DFT results

SrMg2F6 (space group P-3m1)
functional: SevenNet-l3i5 (machine-learned potential)
lowest ω_opt(Γ) (< 0 if imaginary): -82.37 1/cm

MnNiGeSn (space group F-43m)
functional: PET-OMat-S (machine-learned potential)
lowest ω_opt(Γ) (< 0 if imaginary): 64.39 1/cm

lead(II) selenide (PbSe), atomically thin sheet, biaxial in-plane strain ε = +1.2%
functional: optB88-vdW
lowest ω_opt(Γ) (< 0 if imaginary): -33.34 1/cm

hcp copper
functional: GFN1-xTB (tight binding)
lowest ω_opt(Γ) (< 0 if imaginary): 66.35 1/cm

Pb3HfTi2O9 (lead hafnium titanium oxide) (space group P4mm)
functional: PBE
lowest ω_opt(Γ) (< 0 if imaginary): 28.00 1/cm

Sr2GeReO6 (space group P-3m1)
functional: SevenNet-l3i5 (machine-learned potential)
remark: not the ground state
lowest ω_opt(Γ) (< 0 if imaginary): -97.65 1/cm

P4As (space group I4/mmm)
functional: MACE-MPA-0 (machine-learned potential)
lowest ω_opt(Γ) (< 0 if imaginary): -87.63 1/cm

GaAlNP (space group P3m1), ε_biax = -1% in the (10-10) plane
functional: PET-OMAD-S (machine-learned potential)
lowest ω_opt(Γ) (< 0 if imaginary): 108.1 1/cm

WMoS3Se (space group P3m1), -4.5% axial strain in the [0001] direction
functional: PBE+D3(BJ)
lowest ω_opt(Γ) (< 0 if imaginary): 44.20 1/cm

Ga2AlAs2Sb (space group P3m1)
functional: PBE
lowest ω_opt(Γ) (< 0 if imaginary): 43.19 1/cm

lonsdaleite elemental silicon, ε_biax = +1% in the (10-10) plane, all other strains zero
functional: LAK
lowest ω_opt(Γ) (< 0 if imaginary): 139.8 1/cm

wurtzite boron monophosphide
functional: r2SCAN
lowest ω_opt(Γ) (< 0 if imaginary): 224.0 1/cm